DFT results

DFT (r2SCAN) gives zinc blende GaN with Sb on 25% of the cation sites (stress-free, one quasi-random Ga36Sb12N48 cell) (remark: not checked against measurements) an energy relative to the wurtzite phase of 32.8 meV per formula unit. DFT (LDA) predicts that Al0.67Sc0.33N in the zinc blende structure with beryllium occupying 8.33% of the cation sites and oxygen 8.33% of the anion sites (stress-free, one quasi-random Al28Sc16Be4N44O4 cell) (remark: not checked against measurements) has an energy relative to the wurtzite phase of 107.3 meV per formula unit. DFT (r2SCAN) predicts that GaN with 6.25% cation-site Hf doping compensated by 2.08% cation-site vacancies in the layered-hexagonal (h-BN-type) phase, layers held planar (stress-free, one quasi-random Ga44Hf3N48 cell) (remark: not checked against measurements) has an energy relative to the wurtzite phase of 387.3 meV per formula unit. DFT (r2SCAN) gives zinc blende Al0.67Sc0.33N co-doped with 4.17% Zn and 4.17% Ti on the cation sites (stress-free, one quasi-random Al28Sc16Ti2Zn2N48 cell) (remark: not checked against measurements) an energy relative to the wurtzite phase of 107.2 meV per formula unit. DFT (LDA) gives GaN in the NaCl (B1) structure containing 16.7% zinc and 16.7% titanium on the metal sites (stress-free, one quasi-random Ga32Zn8Ti8N48 cell) (remark: the same calculation in r2SCAN+rVV10 missed its lab check) an energy relative to the wurtzite phase of 555.9 meV per formula unit. r2SCAN+rVV10 gives rock salt AlN with Mg on 4.17% of the cation sites and Ta on 2.08% of the cation sites (stress-free, one quasi-random Al45Mg2TaN48 cell) (remark: this method missed its lab check) an energy relative to the wurtzite phase of 265.7 meV per formula unit. DFT-PBEsol gives layered hexagonal (held flat) GaN with Zr on 6.25% of the cation sites and compensating vacancies on 2.08% of the cation sites (stress-free, one quasi-random Ga44Zr3N48 cell) (remark: not checked against measurements) an energy relative to the wurtzite phase of 360.2 meV per formula unit. r2SCAN+rVV10 predicts that rocksalt Al0.75Sc0.25N co-doped with 8.33% Zn on the cation sublattice and 8.33% O on the anion sublattice (stress-free, one quasi-random Al32Sc12Zn4N44O4 cell) (remark: this method missed its lab check) has an energy relative to the wurtzite phase of 178.9 meV per formula unit. DFT-PBEsol gives rocksalt-structured GaN with substitutional Ge (6.25% of cation sites) and charge-compensating cation vacancies (2.08% of cation sites) (stress-free, one quasi-random Ga44Ge3N48 cell) (remark: the same calculation in r2SCAN+rVV10 missed its lab check) an energy relative to the wurtzite phase of 788.4 meV per formula unit. HSE06 on r2SCAN+rVV10 geometries predicts that halite-type GaN with indium replacing 25% of the host cations (stress-free, one quasi-random Ga36In12N48 cell) (remark: the same calculation in r2SCAN+rVV10 missed its lab check) has an energy relative to the wurtzite phase of 854.9 meV per formula unit. r2SCAN+rVV10 gives layered hexagonal phase of GaN with an erbium cation fraction of 8.33%, constrained to stay flat (stress-free, one quasi-random Ga44Er4N48 cell) (remark: not checked against measurements) an energy relative to the wurtzite phase of 417.0 meV per formula unit. HSE06 on r2SCAN+rVV10 geometries gives zinc blende AlN co-doped with 16.7% Be and 16.7% Hf on the cation sites (stress-free, one quasi-random Al32Be8Hf8N48 cell) (remark: not checked against measurements; sensitive to the k-mesh or electronic state) an energy relative to the wurtzite phase of 65.9 meV per formula unit. DFT (r2SCAN) predicts that rock salt GaN with Mg on 16.7% of the cation sites and Zr on 16.7% of the cation sites (stress-free, one quasi-random Ga32Mg8Zr8N48 cell) (remark: the same calculation in r2SCAN+rVV10 missed its lab check) has an energy relative to the wurtzite phase of 456.8 meV per formula unit. DFT (LDA) predicts that AlN in the NaCl (B1) structure containing 12.5% zinc and 12.5% zirconium on the metal sites (stress-free, one quasi-random Al36Zn6Zr6N48 cell) (remark: the same calculation in r2SCAN+rVV10 missed its lab check) has an energy relative to the wurtzite phase of 178.5 meV per formula unit. DFT-PBEsol gives Sc-alloyed layered hexagonal GaN (buckling fixed at zero) with an overall Sc cation fraction of 25% and doped and undoped layers alternating along the c axis (stress-free, Ga36Sc12N48 cell) (remark: not checked against measurements) an energy relative to the wurtzite phase of 265.3 meV per formula unit. DFT-PBEsol gives layered hexagonal (held flat) Al0.75Sc0.25N with In on 12.5% of the cation sites (stress-free, one quasi-random Al30Sc12In6N48 cell) (remark: not checked against measurements) an energy relative to the wurtzite phase of 122.0 meV per formula unit. DFT (r2SCAN) gives Mg-Ta co-doped h-BN-like AlN (25% Mg, 12.5% Ta of cation sites), constrained to be planar (stress-free, one quasi-random Al30Mg12Ta6N48 cell) (remark: not checked against measurements) an energy relative to the wurtzite phase of 62.9 meV per formula unit. HSE06 on r2SCAN+rVV10 geometries gives zirconium-doped zinc blende AlN, 18.8% of cation sites, with vacancy compensation on 6.25% of cation sites (stress-free, one quasi-random Al36Zr9N48 cell) (remark: not checked against measurements) an energy relative to the wurtzite phase of 115.4 meV per formula unit. r2SCAN+rVV10 predicts that AlN in the NaCl (B1) structure containing 4.17% lithium and 4.17% vanadium on the metal sites (stress-free, one quasi-random Al44Li2V2N48 cell) (remark: this method missed its lab check) has an energy relative to the wurtzite phase of 245.6 meV per formula unit. r2SCAN+rVV10 gives halite-type AlN with yttrium replacing 25% of the host cations (stress-free, one quasi-random Al36Y12N48 cell) (remark: this method missed its lab check) an energy relative to the wurtzite phase of 345.0 meV per formula unit. r2SCAN+rVV10 predicts that AlN in the NaCl (B1) structure containing 4.17% magnesium and 4.17% hafnium on the metal sites (stress-free, one quasi-random Al44Mg2Hf2N48 cell) (remark: this method missed its lab check) has an energy relative to the wurtzite phase of 266.4 meV per formula unit. HSE06 on r2SCAN+rVV10 geometries predicts that halite-type Ga0.75Sc0.25N with yttrium replacing 8.33% of the host cations (stress-free, one quasi-random Ga32Sc12Y4N48 cell) (remark: the same calculation in r2SCAN+rVV10 missed its lab check) has an energy relative to the wurtzite phase of 451.9 meV per formula unit. DFT (LDA) predicts that silicon-doped zinc blende GaN, 12.5% of cation sites, with vacancy compensation on 4.17% of cation sites (stress-free, one quasi-random Ga40Si6N48 cell) (remark: not checked against measurements) has an energy relative to the wurtzite phase of 11.9 meV per formula unit. r2SCAN+rVV10 predicts that zinc blende Zn0.67Mg0.33O with Na on 4.17% of the cation sites and compensating vacancies on 2.08% of the O sites (stress-free, one quasi-random Zn30Mg16Na2O47 cell) (remark: not checked against measurements) has an energy relative to the wurtzite phase of 35.3 meV per formula unit.